Computed values

We ran r2SCAN meta-GGA on a vanadium dopant on a W site (site 3 of 4) in W3Ta2 (space group P4/mmm, No. 123) (1-in-24 replacement) and found that its energy of substitution is 0.1 eV.

We ran r²SCAN+D3(BJ)-ATM on an As dopant on a S site (As_S) in ZnAuRbS2 (space group C2/m, No. 12) (1-in-12 replacement) and found that its energy of substitution is 2.3 eV.